DFT results

Q: What does HSE give for Li3NbO4 [Pmn21] (remark: doubtful)?
A: The electron effective mass is 1.88 electron masses.

Q: What does OFR2 give for orthorhombic trinickel phosphide [Cmcm]?
A: The computed band gap is 0.00 eV.
As measured, Ni3P (I-4) has a band gap of 0 eV (a metal, no gap).

Task: estimate the rVV10 result for a neutral S vacancy (site 1 of 6) in HfTiSnS6 [P3m1] (36-atom cell, from the pure elements).
Answer: formation energy 1.80 eV

Q: What does GGA-PBEsol give for the (10-10) surface of Mg3CuAl3Ge2 [P-62m] (5.8 Å film)?
A: The computed band gap is 0.00 eV.

Q: What does HSE give for Se at the S position (5-fold site) in orthorhombic sodium trithiophosphate [Cmc21] (dopant: Se, 4.17%)?
A: The computed widest gap near the Fermi level is 3.959 eV and the computed gap between filled and empty levels is 3.959 eV.

Task: estimate the vdW-DF-C09 result for CuAl2PSe2 [F222].
Answer: volume 21.6 Å³ per atom

Q: What does MACE-MPA-0 (machine-learned potential) give for monoclinic CaLaAgSe3 [P21/m] (remark: without LO-TO splitting)?
A: The highest zone-center phonon is 171 cm⁻¹.

Q: What does r²SCAN+SOC give for Te at the I position (3-fold site) in rhombohedral Zr6CI12 [R-3] (site fraction 1/24) (remark: doubtful: it includes the strain energy of another functional's geometry)?
A: The substitution energy is 0.40 eV.